Calculated properties

| Formula | Space group | System | Theory | Vacuum work function [eV] |
|---|---|---|---|---|
| (101) Ti5SnTe2 surface | #140 | - | r²SCAN+rVV10 | 4.0 |
| (110) Nb5AlSb2 surface | #140 | - | r²SCAN+rVV10 | 4.3 |
| (101) LiNiRhSb surface | #129 | spin polarization neglected | r2SCAN | 3.1 |
| (021) YB2C3 surface | #65 | - | r2SCAN | 3.8 |
| (20-1) NaV2Te4 surface | #12 | - | PBEsol | 4.9 |
| (10-11) MoB4 surface | #194 | - | r2SCAN | 5.1 |
| (10-12) TiMoN2 surface | #194 | - | r2SCAN | 4.2 |
| (11-1) Zr2Al5Si surface | #11 | - | r2SCAN | 4.4 |
| (0001) YSiI surface | #164 | - | r2SCAN | 4.2 |
| Rh2P | Fm-3m | (100) surface | r2SCAN | 4.9 |
| (010) Cu3Ti-type Cu3Sn surface | - | - | r2SCAN | 4.7 |
| Sc2NiCu | Fm-3m | (111) surface, no spin | r²SCAN+rVV10 | 3.3 |
| (10-13) ZrNb5 surface | #164 | - | r²SCAN+rVV10 | 4.2 |
| (100) MgIn surface | #227 | - | r2SCAN | 4.0 |
| (21-30) NiAs-type TiSe surface | - | - | r²SCAN+D4 | 3.9 |
| (211) Nb7Bi surface | #200 | - | r2SCAN | 3.8 |
| (112) Co7Ni8Ga surface | #123 | - | r2SCAN | 4.6 |
| (20-23) Ca6CBi2 surface | #164 | - | r2SCAN | 3.0 |
| (011) Cs2Au2Cd surface | #71 | - | r²SCAN+rVV10 | 1.7 |
| Fe3Co2Ir3 | P4/mmm | (103) surface | r2SCAN | 4.8 |
| (31-1) Ni5Si3 surface | #15 | spin polarization neglected | r2SCAN | 4.9 |
| (210) Sc2ReAl surface | #225 | - | r2SCAN | 3.5 |
| (110) Cs3Ag surface | #63 | - | r2SCAN | 1.9 |
| (001) Nb11Bi2 surface | #139 | - | PBEsol | 4.1 |
| (100) Rb4K4Pt surface | #87 | - | r2SCAN | 2.2 |
| (210) antifluorite Ir2P surface | - | - | r2SCAN | 5.3 |
| (111) Ba2HfNbO6 surface | #225 | - | r²SCAN+rVV10 | 3.5 |
| Y4BS3 | I4/mmm | (100) surface | PBEsol | 3.0 |
| (110) β-MnNi surface | - | - | r2SCAN | 4.6 |
| (10-10) Zr2O surface | #162 | - | r2SCAN | 3.2 |
| (11-20) NiAs-type MnBi surface | - | - | r2SCAN | 4.3 |
| (110) Fe3PdAs8 surface | #10 | - | r2SCAN | 5.0 |